Simulation summary

compound & space group & case & method & remark & result \\
\hline
NbScPb2O6 & Amm2 & - & PBEsol & - & ρ 7.854 g/cm³; average nearest-neighbor distance 2.030 Å; a-axis lattice constant 8.030 Å; unit-cell parameter b 5.792 Å; c-axis lattice parameter 5.894 Å; ⟨d⟩ from the Sc site to its 6 NNs 2.092 Å \\
ZnCoRuSi & F-43m & at a pressure of 6 GPa & PW91 & - & net magnetic moment μ 0.34 μB/atom \\
SiMoTa2O8 & P-4m2 & - & PBE & - & largest single-site spin moment (m_max) 1.840 μ_B \\
SnFe4Si3 & R3 & - & MACE-MPA-0 (machine-learned potential) & - & Hill-averaged shear modulus GH 83.71 GPa; Young's modulus (Voigt–Reuss–Hill average) 212.1 GPa; C11 270.0 GPa; C12 99.80 GPa; C13 92.78 GPa; C33 255.8 GPa \\
Fe2BiTiO6 & R3 & uniaxial [1-100] strain of +1.6% & PET-OMat-S (machine-learned potential) & not the ground state & volume 12.2 Å³/atom \\
NbTaK2O6 & Pm & -4.5% (001) biaxial strain & PBEsol & - & reciprocal of the direction-averaged inverse hole effective mass 1.583 m_0; strain energy 54.51 meV per atom; direction-averaged in-plane stress σip (positive for tension) -8.713 GPa \\
TaTiGeSi3 & C2 & at a pressure of 6 GPa & PBEsol & - & maximum distance from Ta to its first-shell neighbors 2.793 Å; dilatation ΔV/V -3.321 % \\
CeBC & I4mm & - & PET-OMat-S (machine-learned potential) & - & E_form 0.05 eV atom⁻¹ \\